First-principles data

crystal & symmetry & case & method & remark & strain averaged over the two transverse directions [%] \\
\hline
tetragonal PtS & - & -0.75% uniaxial strain parallel to [001] & PBEsol & - & 0.378 \\
Zn$_{2}$MgO$_{3}$ & I4/mmm & -1.5% uniaxial strain parallel to [001] & PBEsol & doubtful & 0.538 \\
Sn$_{2}$GeSi & P$\bar{4}$m2 & +3% uniaxial strain parallel to [001] & r²SCAN & - & -0.827 \\
GaAlN2 & P4/mmm & -1.5% uniaxial strain along [110] & PBEsol & - & 0.456 \\
HfSiC$_{2}$ & R3m & +2% uniaxial strain parallel to [0001] & r²SCAN & - & -0.468 \\
AlBaGeH & P3m1 & -1.6% uniaxial strain parallel to [0001] & PBEsol & - & 0.286 \\
ZnMgO$_{2}$ & P3m1 & +4.5% uniaxial strain parallel to [0001] & PBEsol & - & -1.317 \\
β-NaN$_{3}$ & - & +2% uniaxial strain parallel to [0001] & r²SCAN & - & -0.768 \\